{"formula": "monoclinic BaPbZr2O6", "sg": "Cm", "case": "biaxial ε∥ = -1.5%, (100) plane", "xc": "DFT-PBEsol", "energy relative to the unstrained structure [meV per atom]": 5.867, "average of the two in-plane principal stresses (tension taken as positive) [GPa]": -4.274}
{"formula": "Hf5TaN6", "sg": "Amm2", "case": "-1.6% biaxial strain in the (001) plane", "xc": "SevenNet-0 (machine-learned potential)", "energy relative to the unstrained structure [meV per atom]": 8.519, "average of the two in-plane principal stresses (tension taken as positive) [GPa]": -7.408}
{"formula": "rhombohedral IrV3O6", "sg": "R3m", "case": "+3% biaxial strain parallel to (0001), zero out-of-plane strain", "xc": "PET-OMAD-S (machine-learned potential)", "energy relative to the unstrained structure [meV per atom]": 36.93, "average of the two in-plane principal stresses (tension taken as positive) [GPa]": 9.275}
{"formula": "YbH2", "sg": "Pnma", "case": "+2% uniaxial strain along [100]", "xc": "DFT-PBEsol", "remark": "4f levels left out", "energy relative to the unstrained structure [meV per atom]": 0.873}
{"formula": "chalcopyrite CuAlS2", "sg": "I-42d", "case": "+1% uniaxial strain along [001]", "xc": "DFT (LDA)", "energy relative to the unstrained structure [meV per atom]": 0.353, "longitudinal stress in uniaxial tension (+) or compression (−) [GPa]": 0.639}
{"formula": "tetragonal ordered Mg2Si0.5Ge0.5", "sg": "P4/mmm", "case": "-1.5% [100] uniaxial strain", "xc": "DFT-PBE", "energy relative to the unstrained structure [meV per atom]": 1.610, "longitudinal stress in uniaxial tension (+) or compression (−) [GPa]": -1.535}
{"formula": "bcc Fe", "sg": "Im-3m", "case": "-1.2% uniaxial strain along [001]", "xc": "PET-OMat-S (machine-learned potential)", "energy relative to the unstrained structure [meV per atom]": 0.871, "longitudinal stress in uniaxial tension (+) or compression (−) [GPa]": -2.031}
{"formula": "Ta2NbN3", "sg": "Imm2", "case": "+1.2% uniaxial strain along [001]", "xc": "PET-OMat-S (machine-learned potential)", "energy relative to the unstrained structure [meV per atom]": 2.881, "longitudinal stress in uniaxial tension (+) or compression (−) [GPa]": 6.698}